DFT results

With DFT (PBEsol), we obtain for CdMnSe2 (space group Cm) (-0.8% biaxial strain in the (010) plane) a unit-cell parameter a of 7.116 Å, a lattice parameter b of 4.252 Å, a length of lattice vector c of 6.786 Å, a crystal density of 5.262 g/cc, a ⟨d_NN⟩ of 2.513 Å and a shortest Se–neighbor distance in the first coordination shell of 2.480 Å.